DFT results

melt-quenched amorphous InGaZnO₄ (quench rate 270 K/ps), O atom (bonded to 2 In and 1 Ga; 3.90 Å from the defect) at interstitial H (charge -1; as a hydroxyl; nearest metals Zn at 2.2 Å, Zn at 2.3 Å, In at 2.5 Å, In at 2.6 Å and In at 2.7 Å); HSE06 on r²SCAN geometries (remark: such values missed their lab check; a learned potential made the glass; metals trap two of the electrons, and in HSE06 such forms are almost never as stable as charge +1; includes a lasting rearrangement of the glass); quadrupole coupling C_Q of ¹⁷O: 5.49 MHz